Computed values

* monoclinic hafnium oxide, F_O-H_i associate, on the O site with 4 Hf neighbours at a mean 2.20 Å, net spin 1 μB at charge -1 and 0 μB at charge -2, in a metastable form at charge -1: DD-r2SCAN (remark: it has rearranged away from the named sites; one charge is never the lowest (negative U); the host also self-traps holes; such values missed their lab check) emission bandwidth at 0 K for hole capture by a center of charge -2 0.49 eV
* β-Si3N4 (P63/m), interstitial Pt, net spin 0 μB at charge 0 and 1 μB at charge -1: HISS (remark: one charge is never the lowest (negative U); such values missed their lab check) emission bandwidth at 0 K for hole capture by a center of charge -1 0.62 eV
* 4H-silicon carbide, point defect Ca_Si, on the quasi-cubic site of Si, net spin 1 μB at charge -1 and 0 μB at charge -2: DD-r2SCAN (remark: such values missed their lab check) emission FWHM at 0 K for electron capture in charge state -1 0.41 eV, emission bandwidth at 0 K for hole capture by a center of charge -2 0.36 eV
* silicon (Si), point defect Nb_Si, net spin 1 μB at charge 0 and 2 μB at charge -1: HSE (remark: such values missed their lab check) emission FWHM at 0 K for electron capture in charge state 0 0.07 eV, emission bandwidth at 0 K for hole capture by a center of charge -1 0.07 eV
* gallium nitride (GaN), point defect K_Ga, net spin 2 μB at charge 0 and 1 μB at charge -1: HISS (remark: the spin is unsure; such values missed their lab check) emission FWHM at 0 K for electron capture in charge state 0 0.43 eV, emission bandwidth at 0 K for hole capture by a center of charge -1 0.42 eV
* β-Ga2O3 (C2/m), vacancy of O next to a vacancy of O, on the O site with 3 Ga neighbours at a mean 1.91 Å and the O site with 4 Ga neighbours at a mean 2.01 Å, net spin 1 μB at charge +3 and 0 μB at charge +2, in a metastable form at charge +2: HISS (remark: one charge is never the lowest (negative U); the pair isn't bound at some charges; the host also self-traps holes; such values missed their lab check) emission bandwidth at 0 K for hole capture by a center of charge +2 0.47 eV
* α-quartz SiO2 (P3221), Ir on Si's site, net spin 3 μB at charge 0 and 2 μB at charge -1, in a metastable form at charge -1: DD-r2SCAN (remark: such values missed their lab check) emission FWHM at 0 K for electron capture in charge state 0 0.57 eV, emission bandwidth at 0 K for hole capture by a center of charge -1 0.58 eV
* alpha-alumina (R-3c), point defect Hf_Al, net spin 0 μB at charge -1 and 1 μB at charge -2: HSE (remark: such values missed their lab check) emission bandwidth at 0 K for hole capture by a center of charge -2 0.68 eV